## Ti2Ba2S5O (No. 139)
r2SCAN results
remark: doubtful: the cell and its end members may not have kept one structure
energy of mixing from BaTiO3 and BaTiS3 in the Pm-3m structure: 41.65 meV/atom

## TiBaS2O (No. 123)
rev-vdW-DF2 results
remark: doubtful: it includes the strain energy of another functional's geometry
energy of mixing from BaTiO3 and BaTiS3 in the Pm-3m structure: 48.33 meV/atom